First-principles data

α-cristobalite SiO2(101) with a single-silanol density of 4.9 nm⁻², reaction O-H* + BCl3 + NH3 → O-BCl2* + NH3·HCl (first ligand exchange), 1.63 nm² surface cell / HSE06-D3(BJ)//r²SCAN+rVV10 with a ωB97M-V cluster correction (remark: not checked against measurements) / joint adsorption energy of both molecules before reaction, negative if bound: -1.45 eV / ΔE_rxn from separated reactants to products still adsorbed on the surface: -2.30 eV
β-Si3N4(0001) with surface group densities of 6.0 nm⁻² for OH and 6.0 nm⁻² for NH, etch step (*N)2(*NH)Si(OH) + HF(g) + NH3(g) → (*N)2SiF(OH)···*NH2 + NH3(g) (HF adding across the Si-N back bond (to *NH), with NH3 as the proton's relay), 1.50 nm² supercell / HSE06-D3(BJ)//r²SCAN+rVV10 with a CCSD(T) cluster correction (remark: not checked against measurements; a proton is already shared or passed in the adsorbed state; the surface is metastable, as it has a lower form) / pre-reaction coadsorption energy of the two molecules (negative values indicate binding): -1.23 eV